First-principles data

Crystal & Space group & Case & Method & Remark & Result \\
\hline
Rh$_5$PtNi$_4$ & No. 156 & -2.4% strain applied along the [0001] axis & r2SCAN & doubtful & atomic volume 13 Å3/atom \\
Fe$_2$SnSi & No. 123 & cell parameters taken from Fe$_2$GaSi & PBEsol & - & Debye temperature from elastic wave velocities 572.5 K \\